We ran r2SCAN+U on SrFe(SeO4)2 (P-1) and found that its opposite-spin valence band edge below the VBM is 1.32 eV and its onset of opposite-spin states above the bottom of the conduction band is 0.15 eV.
We ran r²SCAN on HfMnC (P-62m) and found that its modulus of elasticity in shear is 179 GPa, its modulus of elasticity is 440 GPa, its Poisson ratio is 0.23, its volumetric mass density is 12.2 g/cm3, its bulk modulus is 271 GPa and its A^U is 0.07.
When CsPr2Ag3Te5 (Cmcm) is calculated with r2SCAN+rVV10 (remark: 4f levels left out), the hull distance is 0.0 meV per atom, the volumetric mass density is 6.45 g/cm3 and the energy of formation including the spin-orbit interaction is -1.062 eV per atom.
We ran r2SCAN+rVV10 on C2H5F6N2Sb (P21/c) and found that its number of 5s electrons per antimony atom in filled states is 0.6, its DOS-weighted average of E − E_VBM over occupied Sb 5s states is -7.03 eV, its number of 5p electrons per antimony atom in filled states is 0.8, its DOS-weighted average of E − E_VBM over occupied Sb 5p states is -3.81 eV, its number of 2p electrons per carbon atom in filled states is 2.8 and its DOS-weighted average of E − E_VBM over occupied C 2p states is -3.34 eV.
When Mg2Ni21P6 (Fm-3m) is calculated with r²SCAN, the real part of the relative permittivity at 633 nm is -6.0 and the imaginary relative permittivity (2nk) at 633 nm is 18.
When AgIn3Sn2Se8 (R3m) is calculated with HSE, the calculated band gap with SOC is 0.00 eV.
We ran r²SCAN on PaCuPO (P4/nmm) and found that its maximum ρλ over the transport axes is 40.4 ×10⁻¹⁶ Ω m² and its charge-current spin polarization Pj is 18 %.
When WRu3 (Pmmn) is calculated with r²SCAN, the NN Ru–Ru separation is 2.68 Å and the distance between the nearest tungsten and ruthenium atoms is 2.68 Å.